Calculated properties

* ordered Ba₀.₅Sr₀.₅Nb₂O₆ (space group P2/m, monoclinic): optB88-vdW (remark: doubtful: it includes the strain energy of another functional's geometry) E_f -3.22 eV per atom
* SrNiPb₂ (space group Cmcm, orthorhombic): SevenNet-l3i5 (machine-learned potential) E_f -0.26 eV per atom
* C4Br2F6Te (space group C2/c): r²SCAN+D3(BJ) E_f -0.88 eV per atom
* Mn3Co4Ga (space group P4/mmm): PBEsol E_f -0.10 eV per atom
* Cs₂Cd₂SbBi (space group P4mm, tetragonal): PET-OMAD-S (machine-learned potential) E_f -0.39 eV per atom
* ScTeCl (space group Pmmn, orthorhombic): LDA E_f -1.71 eV per atom
* C₄H₅N₃Se (space group P1̄, triclinic): rVV10 E_f 0.00 eV per atom
* ScTa₃O₉ (space group Pnma, orthorhombic): PBEsol E_f -3.01 eV per atom
* La2MnAlO6 (space group R-3): LDA (remark: doubtful: it includes the strain energy of another functional's geometry) E_f -3.25 eV per atom
* Ni2Cu (space group P2/m): r²SCAN (remark: doubtful: it includes the strain energy of another functional's geometry) E_f 0.05 eV per atom
* TlFeH₆ (space group R3̄, rhombohedral): SCAN (remark: not the ground state; doubtful: it includes the strain energy of another functional's geometry) E_f 0.48 eV per atom
* La₂AsTe (space group P6₃/mmc, hexagonal): MACE-MPA-0 (machine-learned potential) E_f -1.64 eV per atom
* As4Se5 (space group P21/m): optPBE-vdW E_f -0.09 eV per atom
* ordered Ba₀.₂₅Sr₀.₂₅Ca₀.₅ZnGe (space group C2/m, monoclinic): BEEF-vdW (remark: doubtful: it includes the strain energy of another functional's geometry) E_f -0.51 eV per atom
* Fe₂PdNi₆ (space group C2/m, monoclinic): PBEsol E_f -0.04 eV per atom
* Sr₃PbCu₂O₆ (space group P1̄, triclinic), P1̄ configuration, 44% heteroatomic pairs: PBEsol E_f -1.85 eV per atom
* Ba₂SrCdTe₄ (space group P2/m, monoclinic): HSE06 E_f -1.54 eV per atom
* NiAl₂Cu₃ (space group Pmmm, orthorhombic): HSE06 E_f -0.34 eV per atom
* eta-Cu2In (space group P63/mmc): MS-B86bl (remark: doubtful: it includes the strain energy of another functional's geometry) E_f 0.06 eV per atom; vs measured: formation enthalpy -0.0829 eV/atom (η)
* Hf₂W (space group C2/m, monoclinic): HSE06 E_f 0.10 eV per atom
* ordered Mg₀.₄Cd₀.₆S₀.₆Se₀.₄ (space group Imm2, orthorhombic): MACE-MPA-0 (machine-learned potential) E_f -0.93 eV per atom
* ordered CdGe₀.₅Si₀.₅N₂ (space group I4̄2m, tetragonal): LDA (remark: doubtful: it includes the strain energy of another functional's geometry) E_f -0.56 eV per atom
* FeSi2 (space group Fm-3m): RPA@PBEsol (remark: doubtful: it includes the strain energy of another functional's geometry) E_f -0.10 eV per atom; vs measured: FeSi2 (β-lebeauite, Cmce): formation enthalpy -19.4 kcal/mol, or -0.28 eV/atom (298 K)
* TiVCr₂N₄ (space group P2/m, monoclinic): MACE-MPA-0 (machine-learned potential) E_f -0.92 eV per atom